Computed values

Task: estimate the PBEsol result for the (11-20) facet of Al2CuAg2 (R3m, rhombohedral) (4.3 Å slab).
Answer: work function 4.28 eV